Computed values

- tantalum molybdenum selenide (TaMo3Se8) (No. 187), Bi substituting for Se (site 3 of 4), 12.5% Bi-doped: DFT-LDA density of states within about 0.4 eV of the Fermi energy 0.354 states/eV per atom
- CdGeN2 (No. 122): PET-OMat-S (machine-learned potential) volume per atom 13.5 Å^3/atom
- lithium calcium antimonide (LiCaSb) (No. 62), (001) surface plane, 8.2 Å thick layer: HSE06 hybrid DFT CBM depth below vacuum 1.76 eV
- (001) intermetallic Au3Ag4In2 surface (No. 12), 8.2 Å thick layer: r2SCAN+SOC WF 4.59 eV
- (110) zinc-blende CdSe surface, 4.3 Å thick layer: PET-OMat-S (machine-learned potential) specific surface energy 0.21 J m⁻²
- Co5Ni4 (I4/mmm), neutral Co vacancy (next to 6 Co and 6 Ni), 27-atom cell, Co-rich: DFT (PBEsol) defect formation energy 1.95 eV
- Ta2Ti3C5 (Immm): r2SCAN+D3(BJ)-ATM volume per atom 10.5 Å^3/atom
- intermetallic V3Ir (No. 225): r2SCAN meta-GGA lattice parameter along the a axis 5.967 Å
- intermetallic Ti3CuAl8 (No. 44), neutral Al vacancy (site 7 of 8), supercell of 24 atoms: MS-PBEl density of states within about 0.4 eV of the Fermi energy 0.482 states/eV per atom
- (110) ordered NbW0.5Mo0.5 surface (No. 225), 6.8 Å thick layer: SevenNet-0 (machine-learned potential) specific surface energy 2.91 J m⁻²
- titanium molybdenum gallium carbide (TiMo3Ga2C2) (No. 156), neutral Ga antisite on the Mo site (site 3 of 3), 32-site supercell, all Δμ = 0 relative to the elemental phases: HSE06 hybrid DFT (remark: doubtful: it includes the strain energy of another functional's geometry) defect formation energy 2.49 eV
- wurtz-kesterite ZnAg2SiS4, Sb substituting for S (site 2 of 4), 1-in-16 replacement: HSE06 hybrid DFT lattice parameter along the a axis 6.526 Å, length of lattice vector b 6.589 Å, length of lattice vector c 10.39 Å, average nearest-neighbor distance at the 4-coordinate dopant site 2.651 Å, ΔV/V (per-atom volumes) 2.231 %
- ordered CdS0.75Se0.25 (No. 160), Hg substituting for Cd (site 1 of 8), 1-in-24 replacement: HSE06 hybrid DFT substitution energy 1.08 eV
- (110) chalcopyrite In0.5Ga0.5Sb surface, 11.2 Å thick layer: r2SCAN+rVV10 (remark: doubtful: it includes the strain energy of another functional's geometry) specific surface energy 0.62 J m⁻²
- lithium aluminum oxide (LiAlO2) (No. 141), (110) surface plane, 6.9 Å thick layer: PBEsol+D3(BJ) computed energy gap 3.53 eV
- PbAt2 (No. 166), sheet, 2-layer: r2SCAN+rVV10 ionisation energy 5.99 eV
- SnSi3Ge4C8 (No. 42): DFT-LDA hole effective mass (harmonic mean over directions) 0.438 m0
- titanium aluminum gallium carbide (Ti6AlGaC) (No. 216): SevenNet-l3i5 (machine-learned potential) Hill shear modulus 29.57 GPa, VRH Young's modulus 81.92 GPa, ω_max(Γ) of the simulation cell 534.0 cm⁻¹, energy of mixing ΔE_mix (reference states: Ti6Ga2C and Ti6Al2C, both in space group Fm-3m) 1.130 meV/atom, Poisson's ratio ν_H in the Hill approximation 0.385, polycrystalline longitudinal sound velocity 5.810 km s⁻¹
- zinc-blende ZnTe, Sn substituting for Zn, 1-in-16 replacement: HSE12s computed largest eigenvalue gap in the neighborhood of the Fermi level 1.268 eV, computed ε(lowest unoccupied) − ε(highest occupied) 1.268 eV [lab value: undoped ZnTe (zincblende, F-43m): band gap 2.28 eV (300 K)]
- (10-10) intermetallic Sc3Rh2In3 surface (No. 189), 19.2 Å thick layer: r2SCAN meta-GGA specific surface energy 1.55 J m⁻²
- hafnium titanium niobium nitride (HfTi4NbN6) (No. 6), neutral N vacancy (next to 1 Nb and 5 Ti), supercell of 24 atoms: DFT (PBEsol) density of states within about 0.4 eV of the Fermi energy 0.412 states/eV per atom
- (100) intermetallic Mn2Pt5Zn surface (No. 55), 13.6 Å thick layer: SOGGA density of states within about 0.2 eV of the Fermi energy 0.660 states/eV per atom, spin polarization ratio near the Fermi energy 21.90 %, largest local magnetic moment (spin contribution) 4.049 μB
- LaIrAl3 (I4mm), (100) surface, 8.6 Å film: HSE06 hybrid DFT (remark: doubtful: it includes the strain energy of another functional's geometry) specific surface energy 1.38 J m⁻²
- hafnium vanadium sulfide (HfVS4) (No. 164), neutral Hf antisite on the vanadium site, supercell of 36 atoms: HSE06+D3(BJ) spin polarization ratio near the Fermi energy 69.24 %